formula; symmetry; case; theory; result
cubic SrIrP; P213; substitutional As on the P site (As_P), 25% As; SCAN; density of states N(E) averaged over approximately EF ± 0.4 eV 0.228 states/eV per atom
monoclinic HfScW2VMo; Cm; -; DFT-r2SCAN; "density of states N(E) averaged over approximately EF ± 0.4 eV 1.140 states/eV per atom; energy relative to the composition-weighted average of HfScW2Mo2 and HfScW2V2 in their Imm2 forms -19.02 meV atom⁻¹"
monoclinic TiTaAl2; C2/m; -; AM05; density of states N(E) averaged over approximately EF ± 0.4 eV 0.626 states/eV per atom
CGe4Si7; Cm; neutral Si vacancy (site 1 of 7), 36-atom cell; DFT-PBEsol; density of states N(E) averaged over approximately EF ± 0.4 eV 0.197 states/eV per atom
tetragonal CeNi2Ge2; I4/mmm; substitutional Ga on the Ge site (Ga_Ge), 25% Ga; RPBE; density of states N(E) averaged over approximately EF ± 0.4 eV 1.952 states/eV per atom
rhombohedral HfZrCN; R3m; neutral O interstitial (O_i), 28-atom cell; DFT-PBE; density of states N(E) averaged over approximately EF ± 0.4 eV 0.207 states/eV per atom
orthorhombic Si3C; Imm2; -; GFN1-xTB (tight binding); "density of states N(E) averaged over approximately EF ± 0.4 eV 0.098 states/eV per atom; Voigt–Reuss–Hill shear modulus 65.85 GPa; polycrystalline Young's modulus (Hill) 169.1 GPa; mixing energy relative to Si and C in the P63/mmc structure 152.9 meV atom⁻¹; Poisson's ratio νH in the Hill approximation 0.284; empirically estimated Vickers hardness 9.944 GPa"
rhombohedral TaVC2; R-3m; substitutional Ti on the Ta site (Ti_Ta), 1 in 7; DFT-PBEsol; density of states N(E) averaged over approximately EF ± 0.4 eV 0.412 states/eV per atom
Hf3ZrCN3; I4mm; -; vdW-DF2; density of states N(E) averaged over approximately EF ± 0.4 eV 0.255 states/eV per atom
cubic Cu3Zn3P4; P-43m; substitutional S on the P site (S_P), 25% S; revPBE; density of states N(E) averaged over approximately EF ± 0.4 eV 0.363 states/eV per atom
B2 SiCo; -; substitutional Ag on the Co site (Ag_Co), 1 in 16; DFT-PBE; "density of states N(E) averaged over approximately EF ± 0.4 eV 0.644 states/eV per atom; electron spin polarization in an energy window around EF -36.97 %; total spin magnetic moment of the cell 8.164 Bohr magnetons; max. atomic spin moment ms 0.669 Bohr magnetons"
monoclinic Ti4Pt12Si15Ge; Cm; -; AM05; density of states N(E) averaged over approximately EF ± 0.4 eV 0.499 states/eV per atom
MoN; P63/mmc; neutral Mo vacancy (site 2 of 2), 32-atom cell; DFT-PBE; density of states N(E) averaged over approximately EF ± 0.4 eV 0.420 states/eV per atom
rhombohedral Hf8C5; R-3m; -; DFT-PBEsol; density of states N(E) averaged over approximately EF ± 0.4 eV 0.394 states/eV per atom
cubic Laves phase ZrV2; -; -; DFT-r2SCAN; density of states N(E) averaged over approximately EF ± 0.4 eV 1.836 states/eV per atom
orthorhombic Ca4InAuN2; Amm2; -; r2SCAN+D4; density of states N(E) averaged over approximately EF ± 0.4 eV 0.277 states/eV per atom